DFT results

hafnium disulphide(001) slab [Fd-3m, No. 227], 10.2 Å film
functional: DFT-LDA
electron affinity (EA): 5.38 eV

Bi2Ge2O7(110) slab [C2/m, No. 12], 11.3 Å film
functional: DFT (PBEsol)
electron affinity (EA): 3.93 eV

Na2TlPS4(100) slab [I-42m, No. 121], 3.5 Å film
functional: SOGGA
electron affinity (EA): 3.53 eV

CoVO4(001) slab [C2/m, No. 12], 5.9 Å film
functional: HISS
remark: doubtful
electron affinity (EA): 6.12 eV

Ba2Zr3O8 [C2/m], (110) surface, 11.5 Å film
functional: HSE06 hybrid DFT
electron affinity (EA): 1.01 eV

barium trisulfide(100) slab [Aea2, No. 41], 3.4 Å film
functional: r²SCAN+SOC
electron affinity (EA): 2.89 eV

InAlS2 [C2], (100) surface, 20.0 Å film
functional: WC
electron affinity (EA): 3.45 eV

KNaZnO2(001) slab [C2/c, No. 15], 4.4 Å film
functional: HSE12
electron affinity (EA): 1.38 eV

LaFeF6(001) slab [Fm-3m, No. 225], 4.3 Å film
functional: r2SCAN meta-GGA
electron affinity (EA): 4.89 eV

CdAlSbS [R3m], (11-20) surface, 6.4 Å film
functional: r2SCAN meta-GGA
electron affinity (EA): 4.09 eV

manganese gallium oxide(010) slab [C2/m, No. 12], 7.5 Å film
functional: DFT (PBEsol)
remark: not the ground state
electron affinity (EA): 4.08 eV

Bi3SbSe6(010) slab [P2_1/m, No. 11], 6.1 Å film
functional: DFT (PBEsol)
remark: doubtful: the cells may differ in a second way, such as a distortion that only some of them made, so their differences needn't come from the stated change
electron affinity (EA): 4.13 eV

MgPSe3, Te substituting for Se in a sheet, 1 in 24
functional: HSE06 hybrid DFT
electron affinity (EA): 3.54 eV

Ga3BNAs3(010) slab [Cm, No. 8], 7.3 Å film
functional: DFT (PBEsol)
electron affinity (EA): 4.05 eV

Cu2HfS3(010) slab [P2_1/m, No. 11], 3.6 Å film
functional: r2SCAN meta-GGA
electron affinity (EA): 4.10 eV

SrCo4Ge6, (001)-oriented slab, about 8 Å thick (on the ordered crystal's own axes), with Si for the outermost Ge
functional: vdW-DF-C09
electron affinity (EA): 4.05 eV

Sr2La2O5(001) slab [Cmce, No. 64], 13.6 Å film
functional: vdW-DF-C09
electron affinity (EA): 0.76 eV

YAgS2(11-20) slab [P3m1, No. 156], 10.0 Å film
functional: r2SCAN meta-GGA
electron affinity (EA): 2.79 eV

In2AlAs2Sb(010) slab [Cm, No. 8], 8.6 Å film
functional: HSE12
electron affinity (EA): 3.58 eV

Hf3S5Te [P31m], sheet, 1 layer
functional: r2SCAN meta-GGA
electron affinity (EA): 4.91 eV

ordered Sr0.8Ca0.2O(001) slab [I4/m, No. 87], 7.6 Å film
functional: SCAN+rVV10
electron affinity (EA): 1.03 eV

CsRb2LaF6(010) slab [C2/m, No. 12], 7.0 Å film
functional: DFT (PBEsol)
electron affinity (EA): 1.23 eV

MnGe4Se5 [I4], (110) surface, 12.3 Å film
functional: r2SCAN meta-GGA
electron affinity (EA): 3.74 eV

silver(I) bromide, (110)-oriented slab, about 14 Å thick
functional: DFT (PBEsol)
electron affinity (EA): 4.78 eV

GaSiO3(11-20) slab [P-31m, No. 162], 9.4 Å film
functional: DFT (PBEsol)
electron affinity (EA): 4.15 eV

LiTlZnSe2(010) slab [C2/m, No. 12], 4.1 Å film
functional: r2SCAN meta-GGA
electron affinity (EA): 2.43 eV

Pb4CdTe5, (100)-oriented slab, about 8 Å thick ({322} on the underlying cubic axes)
functional: WC
electron affinity (EA): 4.10 eV

YTlSeTe [P-6m2], (11-20) surface, 10.5 Å film
functional: mBEEF
electron affinity (EA): 2.85 eV

KCd2Zn2As3(11-20) slab [R-3m, No. 166], 10.5 Å film
functional: DFT (PBEsol)
electron affinity (EA): 3.72 eV

BeAg2SnS4(100) slab [I-4, No. 82], 5.6 Å film
functional: r2SCAN meta-GGA
electron affinity (EA): 3.50 eV

Cs2NH5(010) slab [Cm, No. 8], 4.4 Å film
functional: sX-LDA
electron affinity (EA): 0.62 eV

protactinium(IV) chloride(110) slab [I4_1/amd, No. 141], 11.7 Å film
functional: HSE06 hybrid DFT
electron affinity (EA): 5.18 eV